First-principles data

crystal; system; functional; remark; initial-state Ga 1s core-level shift (CLS) from the mean Ga binding energy in the defect-free film [eV]; Ga 1s binding energy shift in the initial-state approximation, relative to the same atom without the defect [eV]
a-InGaZnO4 at a low density of 5.24 g/cm³; "Ga atom (bonded to 4 O; 1.84 Å from the defect) at an O vacancy (charge 0; the missing O was bonded to 1 In, 2 Ga and 1 Zn; nearest metals Zn at 1.7 Å, Ga at 1.8 Å, Ga at 1.9 Å, In at 2.5 Å and Zn at 3.7 Å)"; r2SCAN; "not checked against measurements; a learned potential made the glass; with the core hole its sign may differ"; 0.11; 0.01